DFT results

CoSi in P213, cubic, free-standing 0.66 nm thick (100) film, film of 12 atomic layers, two mixed Co/Si surfaces cut 0.87 Å above the underlying Co/Si layer, top surface covered with an ordered nitrogen adlayer of 5.2 atoms nm⁻²
functional: r²SCAN
remark: magnetic here, unlike the bulk, perhaps spuriously
relaxed interlayer spacing (layers 1 and 2 from the top, negative as they have swapped): -0.106 Å
relaxed interlayer spacing (layers 2 and 3 from the top): 0.751 Å
relaxed interlayer spacing (layers 3 and 4 from the top): 0.200 Å

Au in Fm-3m, cubic, free-standing 4.05 nm thick (111) film, number of atomic layers N = 17
functional: r²SCAN
relaxed interlayer spacing (layers 1 and 2 from the top): 2.410 Å
relaxed interlayer spacing (layers 2 and 3 from the top): 2.363 Å
relaxed interlayer spacing (layers 3 and 4 from the top): 2.363 Å

Al3Sc in Pm-3m, cubic, free-standing 4.95 nm thick (111) film, number of atomic layers N = 21
functional: r²SCAN
relaxed interlayer spacing (layers 1 and 2 from the top): 2.422 Å
relaxed interlayer spacing (layers 2 and 3 from the top): 2.383 Å
relaxed interlayer spacing (layers 3 and 4 from the top): 2.360 Å

Rh in Fm-3m, free-standing 1.76 nm thick (111) film, 8 atomic layers, with 8 H atoms/nm² adsorbed in an ordered layer on the top face
functional: r²SCAN
remark: magnetic here, unlike the bulk, perhaps spuriously
relaxed interlayer spacing (layers 1 and 2 from the top): 2.185 Å
relaxed interlayer spacing (layers 2 and 3 from the top): 2.183 Å
relaxed interlayer spacing (layers 3 and 4 from the top): 2.200 Å

Ru in P63/mmc, hexagonal, free-standing 1.07 nm thick (0001) film, slab of 5 atomic layers, ordered F adlayer (7.9 atoms/nm²) on the top surface
functional: r²SCAN
relaxed interlayer spacing (layers 1 and 2 from the top): 2.038 Å
relaxed interlayer spacing (layers 2 and 3 from the top): 2.165 Å
relaxed interlayer spacing (layers 3 and 4 from the top): 2.151 Å

Ir in Fm-3m, free-standing 3.11 nm thick (111) film, 14 atomic layers, with 7.8 O atoms/nm² adsorbed in an ordered layer on the top face
functional: r²SCAN
relaxed interlayer spacing (layers 1 and 2 from the top): 2.258 Å
relaxed interlayer spacing (layers 2 and 3 from the top): 2.211 Å
relaxed interlayer spacing (layers 3 and 4 from the top): 2.230 Å

RhAl in Pm-3m, cubic, free-standing 1.05 nm thick (110) film, slab of 5 atomic layers, ordered H adlayer (8 atoms/nm²) on the top surface
functional: r²SCAN
relaxed interlayer spacing (layers 1 and 2 from the top): 2.123 Å
relaxed interlayer spacing (layers 2 and 3 from the top): 2.105 Å
relaxed interlayer spacing (layers 3 and 4 from the top): 2.099 Å

NiSi in Pnma, orthorhombic, free-standing 0.77 nm thick (100) film, 12 atomic layers, Si termination top and bottom, bulk-truncated d_12(Si–Ni) = 0.87 Å, ordered H adatoms (5.4 nm⁻²) on the top face only
functional: r²SCAN
relaxed interlayer spacing (layers 1 and 2 from the top): 0.810 Å
relaxed interlayer spacing (layers 2 and 3 from the top): 0.067 Å
relaxed interlayer spacing (layers 3 and 4 from the top): 0.837 Å

W in Im-3m, cubic, free-standing 1.35 nm thick (110) film, number of atomic layers N = 6
functional: r²SCAN
relaxed interlayer spacing (layers 1 and 2 from the top): 2.159 Å
relaxed interlayer spacing (layers 2 and 3 from the top): 2.254 Å
relaxed interlayer spacing (layers 3 and 4 from the top): 2.239 Å

CoSi2 in Fm-3m, cubic, free-standing 1.24 nm thick (100) film, 9-atomic-layer slab, Si termination on both surfaces, ordered H overlayer adsorbed on the upper one at a coverage of 7.1 atoms/nm²
functional: r²SCAN
relaxed interlayer spacing (layers 1 and 2 from the top): 1.261 Å
relaxed interlayer spacing (layers 2 and 3 from the top): 1.382 Å
relaxed interlayer spacing (layers 3 and 4 from the top): 1.310 Å

Cu in Fm-3m, cubic, free-standing 0.88 nm thick (110) film, number of atomic layers N = 7
functional: r²SCAN
relaxed interlayer spacing (layers 1 and 2 from the top): 1.141 Å
relaxed interlayer spacing (layers 2 and 3 from the top): 1.309 Å
relaxed interlayer spacing (layers 3 and 4 from the top): 1.257 Å

IrAl in Pm-3m, cubic, free-standing 1.91 nm thick (110) film, number of atomic layers N = 9
functional: r²SCAN
relaxed interlayer spacing (layers 1 and 2 from the top): 2.144 Å
relaxed interlayer spacing (layers 2 and 3 from the top): 2.113 Å
relaxed interlayer spacing (layers 3 and 4 from the top): 2.113 Å